DFT results

Task: estimate the r2SCAN+rVV10 and HSE06 result for orthorhombic osmium(IV) chloride (Cmmm, No. 65).
Answer: strongest infrared line 359 cm-1, strongest infrared line's intensity 280 km/mol, total infrared intensity 587 km/mol and highest polar longitudinal frequency 394 cm-1

Q: What does r2SCAN+rVV10 and r2SCAN give for trigonal MgCdSe2 (P3m1, No. 156)?
A: The strongest infrared line is 273 cm-1, the strongest infrared line's intensity is 371 km/mol, the total infrared intensity is 879 km/mol and the highest polar longitudinal frequency is 317 cm-1.

Task: estimate the r²SCAN result for Ho2Te4O11 (C2/c).
Answer: strongest infrared line 555 cm-1, strongest infrared line's intensity 1733 km/mol, total infrared intensity 14730 km/mol and highest polar longitudinal frequency 817 cm-1

Q: What does r²SCAN give for rhombohedral potassium hexafluoroarsenate(V) (R-3, No. 148)?
A: The strongest infrared line is 674 cm-1, the strongest infrared line's intensity is 618 km/mol, the total infrared intensity is 1448 km/mol and the highest polar longitudinal frequency is 734 cm-1.

Task: estimate the r2SCAN and HSE06 result for rhombohedral potassium hexafluoroosmate(V) (R-3, No. 148).
Answer: strongest infrared line 610 cm-1, strongest infrared line's intensity 854 km/mol, total infrared intensity 1614 km/mol and highest polar longitudinal frequency 681 cm-1

Q: What does PBEsol+U give for NiAl2O4 (Imma)?
A: The strongest infrared line is 472 cm-1, the strongest infrared line's intensity is 848 km/mol, the total infrared intensity is 5030 km/mol and the highest polar longitudinal frequency is 801 cm-1.

Q: What does r²SCAN give for tetragonal Sr3In2F12 (P4/mbm, No. 127)?
A: The strongest infrared line is 197 cm-1, the strongest infrared line's intensity is 850 km/mol, the total infrared intensity is 3625 km/mol and the highest polar longitudinal frequency is 490 cm-1.

Task: estimate the r2SCAN+U and HSE06 result for rhombohedral Sc3CrO6 (R-3, No. 148).
Answer: strongest infrared line 404 cm-1, strongest infrared line's intensity 1523 km/mol, total infrared intensity 9925 km/mol and highest polar longitudinal frequency 756 cm-1

Q: What does r²SCAN give for trigonal SrZrTeO6 (P-31c, No. 163)?
A: The strongest infrared line is 437 cm-1, the strongest infrared line's intensity is 2146 km/mol, the total infrared intensity is 6776 km/mol and the highest polar longitudinal frequency is 720 cm-1.

Task: estimate the r²SCAN result for monoclinic RbSbO2 (C2/c, No. 15).
Answer: strongest infrared line 275 cm-1, strongest infrared line's intensity 1138 km/mol, total infrared intensity 2036 km/mol and highest polar longitudinal frequency 655 cm-1

Q: What does r²SCAN give for cubic hafnium vanadate (Pa-3, No. 205)?
A: The strongest infrared line is 808 cm-1, the strongest infrared line's intensity is 10925 km/mol, the total infrared intensity is 18153 km/mol and the highest polar longitudinal frequency is 1031 cm-1.

Task: estimate the r2SCAN+U and HSE06 result for gillespite-type BaCrSi4O10.
Answer: strongest infrared line 1006 cm-1, strongest infrared line's intensity 2706 km/mol, total infrared intensity 12243 km/mol and highest polar longitudinal frequency 1285 cm-1

Q: What does r²SCAN give for orthorhombic dilithium acetylide (Immm, No. 71)?
A: The strongest infrared line is 366 cm-1, the strongest infrared line's intensity is 416 km/mol, the total infrared intensity is 1184 km/mol and the highest polar longitudinal frequency is 542 cm-1.

Task: estimate the r2SCAN and HSE06 result for monoclinic Ag2P2O7 (C2/m, No. 12).
Answer: strongest infrared line 1081 cm-1, strongest infrared line's intensity 5688 km/mol, total infrared intensity 13150 km/mol and highest polar longitudinal frequency 1233 cm-1

Q: What does r2SCAN+U and HSE06 give for orthorhombic AlCrF5 (Immm, No. 71)?
A: The strongest infrared line is 636 cm-1, the strongest infrared line's intensity is 710 km/mol, the total infrared intensity is 2347 km/mol and the highest polar longitudinal frequency is 798 cm-1.

Task: estimate the r2SCAN+rVV10 and r2SCAN result for orthorhombic caesium hydride (Cmcm, No. 63).
Answer: strongest infrared line 449 cm-1, strongest infrared line's intensity 1300 km/mol, total infrared intensity 3698 km/mol and highest polar longitudinal frequency 748 cm-1

Q: What does r2SCAN+rVV10 and r2SCAN give for AuAlTe2 (Ibam)?
A: The strongest infrared line is 289 cm-1, the strongest infrared line's intensity is 369 km/mol, the total infrared intensity is 750 km/mol and the highest polar longitudinal frequency is 327 cm-1.

Task: estimate the r2SCAN+rVV10 and r2SCAN result for triclinic C2H9N4NaO3S (P-1, No. 2).
Answer: strongest infrared line 3532 cm-1, strongest infrared line's intensity 1700 km/mol, total infrared intensity 9268 km/mol and highest polar longitudinal frequency 3640 cm-1

Task: estimate the r²SCAN result for SrZn(SeO3)2 (P21/c).
Answer: strongest infrared line 669 cm-1, strongest infrared line's intensity 722 km/mol, total infrared intensity 4457 km/mol and highest polar longitudinal frequency 877 cm-1

Q: What does r²SCAN give for tetragonal Na5Sm4Si4O16F (I-4, No. 82)?
A: The strongest infrared line is 929 cm-1, the strongest infrared line's intensity is 4075 km/mol, the total infrared intensity is 17851 km/mol and the highest polar longitudinal frequency is 1034 cm-1.

Task: estimate the r²SCAN result for monoclinic SmZrF7 (P2_1, No. 4).
Answer: strongest infrared line 493 cm-1, strongest infrared line's intensity 778 km/mol, total infrared intensity 3537 km/mol and highest polar longitudinal frequency 635 cm-1

Q: What does r²SCAN give for orthorhombic SnSbO4 (Cmmm, No. 65)?
A: The strongest infrared line is 246 cm-1, the strongest infrared line's intensity is 913 km/mol, the total infrared intensity is 6039 km/mol and the highest polar longitudinal frequency is 710 cm-1.

Task: estimate the r²SCAN result for orthorhombic Ca3SiO (Imma, No. 74).
Answer: strongest infrared line 165 cm-1, strongest infrared line's intensity 924 km/mol, total infrared intensity 4684 km/mol and highest polar longitudinal frequency 396 cm-1

Q: What does r2SCAN+rVV10 and r2SCAN give for SbAs3Se6 (P21/m)?
A: The strongest infrared line is 76 cm-1, the strongest infrared line's intensity is 1489 km/mol, the total infrared intensity is 5239 km/mol and the highest polar longitudinal frequency is 266 cm-1.